r²SCAN + T-matrix and Boltzmann transport gives the point defect Ta_C in 4H-silicon carbide (P6₃mc) (4H phase, k site of the C sublattice, net charge +3, off-center relaxation of Ta to a vacancy–interstitial-type geometry, N_def = 1 x 10^20 cm^-3, no phonon scattering by free electrons or holes, RTA solution at T = 300 K) (remark: this method missed its lab check on dopants that give free carriers; the defect's scattering is probably a little low) a frequency below which phonons carry 50% of the heat of 2.1 THz and a phonon mean-free-path threshold below which 50% of heat conduction occurs of 1200 nm.
PBEsol (partly with r²SCAN force constants) + T-matrix and Boltzmann transport predicts that K on Si's site in β-Si3N4 (P63/m) (charge -3, K relaxed off the site, like an interstitial beside a vacancy, no free-carrier scattering, 1e20 defects/cm³, 300 K, relaxation-time approximation) (remark: the same calculation in r2SCAN missed its lab check on dopants that give free carriers; the defect's scattering is probably a little low; this method makes the pure crystal's conductivity far too high; rough, as a distortion around the defect is nearly unstable) has a frequency below which phonons carry 50% of the heat of 3.1 THz and a phonon mean-free-path threshold below which 50% of heat conduction occurs of 190 nm.
HSE06 (partly with r²SCAN force constants) + T-matrix and Boltzmann transport gives the point defect Siᵢ in alpha-gallium oxide (defects of charge +4 at 1×10²⁰ cm⁻³, 300 K, single-mode relaxation time approximation, no scattering by free electrons or holes) (remark: the same calculation in r2SCAN missed its lab check on dopants that give free carriers; the defect's scattering is probably a little low) a frequency below which phonons carry 50% of the heat of 2.2 THz and a phonon mean-free-path threshold below which 50% of heat conduction occurs of 53 nm.
r²SCAN + T-matrix and Boltzmann transport predicts that the point defect Coᵢ in diamond cubic silicon (300 K, defect conc. 1E20/cm3, q = +1, 2 unpaired e⁻, relaxation-time approx., excl. free-carrier scattering) (remark: this method missed its lab check on dopants that give free carriers; leaves out scattering by the defect's spin or reorientation) has a frequency below which phonons carry 50% of the heat of 1.7 THz and a phonon mean-free-path threshold below which 50% of heat conduction occurs of 1200 nm.
r²SCAN + T-matrix and Boltzmann transport predicts that the point defect Cr_In in zincblende indium phosphide (RTA at 300 K, 1×10^20 uncharged defects per cm³, each with 3 unpaired electrons) (remark: this method missed its lab check; leaves out scattering by the defect's spin or reorientation; rough, as its electronic state depends on the k-points) has a frequency below which phonons carry 50% of the heat of 1.8 THz and a phonon mean-free-path threshold below which 50% of heat conduction occurs of 58 nm.
HSE06 (partly with r²SCAN force constants) + T-matrix and Boltzmann transport gives the point defect Si_Zn in zincblende zinc telluride (1×10²⁰ cm⁻³ neutral defects, silicon relaxed off-site into a vacancy–interstitial-like configuration, at 300 K in the relaxation time approximation) (remark: the same calculation in r2SCAN missed its lab check) a frequency below which phonons carry 50% of the heat of 0.88 THz and a phonon mean-free-path threshold below which 50% of heat conduction occurs of 340 nm.
PBEsol (partly with r²SCAN force constants) + T-matrix and Boltzmann transport predicts that the point defect Cd_Si in zincblende GeSi (F4̄3m) (single-mode RTA at T = 300 K, ordered approximant, net defect charge -2 e, 1×10²⁶ defects/m³, e-ph scattering omitted) (remark: the same calculation in r2SCAN missed its lab check on dopants that give free carriers; the real, disordered material conducts heat much less well) has a frequency below which phonons carry 50% of the heat of 1.2 THz and a phonon mean-free-path threshold below which 50% of heat conduction occurs of 360 nm.
r²SCAN + T-matrix and Boltzmann transport gives the point defect Y_In in wurtzite indium nitride (P6₃mc) (1e20 neutral defects per cm³ at 300 K, in the relaxation time approximation) (remark: this method missed its lab check) a frequency below which phonons carry 50% of the heat of 2.2 THz and a phonon mean-free-path threshold below which 50% of heat conduction occurs of 200 nm.